Calculated properties

crystal  system  theory  remark  r(Mo-H) [angstrom]  length of the shortest molybdenum–molybdenum bond [angstrom]  maximum Mo–Mo bond length [angstrom]  Mo–Si(ads) bond length [angstrom]
clean Mo(110) surface  surface Mo atom (bonded to H and 10 Mo, and to Si of the adsorbate; level with the adsorbate-free surface's top heavy atom; one of 3 alike) beside the adsorbed product of the step SiH4 → SiH3* + H*, surface coverage 0.89 nm⁻²  r²SCAN+rVV10  the product may have lower forms  1.85  2.71  3.16  2.52